Calculated properties

According to LDA, tantalum(IV) oxide [P-3m1] has an E_form of -2.67 eV per atom. According to MACE-MPA-0 (machine-learned potential), CaCu2O3 [Pmmn] (-0.5% biaxial strain in the (001) plane) has a cell volume per atom of 12.8 Å³ per atom. According to PBEsol+DMFT, chromium diarsenide [Cmc21] has a largest persistent d-electron local moment in the paramagnet of 0.486 μB, a maximum short-time (τ = 0) d-shell moment of 2.028 μB and a quasiparticle mass enhancement 1/Z of 1.536. At the PBEsol+D3(BJ) level, InGeS3 [C2/m] (remark: doubtful) shows a harmonic average of the effective mass of holes over crystal directions of 0.786 m₀.